HSE12 gives the MnNi3Zn2(10-10) surface (space group P-3m1, trigonal) (7.0 Å film) a computed bandgap energy of 0.00 eV.
DFT (r2SCAN) gives the (100) surface of WPd3 (space group I4/mmm) (5.8 Å film) a computed bandgap energy of 0.00 eV.